[HSE06 hybrid DFT] ZnAl2O4 [Cmcm]: calculated bandgap = 5.43 eV
[SOGGA] Pt2Au19Cu14 [P-1], middle dopant–dopant configuration: DOS near EF (about ±0.4 eV) = 0.319 states/eV per atom
[DFT (PBEsol)] Sr2MgRhO6 [R-3], Eu substituting for Sr, 1 in 6 (remark: not the ground state; doubtful): cell parameter a = 5.558 angstrom, length of lattice vector c = 13.34 angstrom, average distance from the dopant site to its 12 nearest neighbors = 2.728 angstrom, relative change in mean atomic volume = -0.708 %
[r2SCAN+SOC] Mg4Rh2AuCu [R-3m], neutral missing Rh atom (VRh), 32-site supercell: DOS near EF (about ±0.4 eV) = 0.382 states/eV per atom
[SOGGA] β-Ti3Au [Pm-3n], Ta-for-Ti substitution (TaTi), 1 out of 24: DOS near EF (about ±0.4 eV) = 1.071 states/eV per atom
[WC] Cu7Si [Immm]: DOS near EF (about ±0.4 eV) = 0.257 states/eV per atom
[DFT (PBEsol)] Cu2HfAs2 [P-3m1], neutral Li at an interstitial site (Li(i)), relative to the pure elements, supercell of 30 atoms: formation enthalpy = -0.46 eV
[r2SCAN meta-GGA] Ti3Ru [Cmcm], (010) surface, 8.8 Å film: specific surface energy = 2.05 J/m2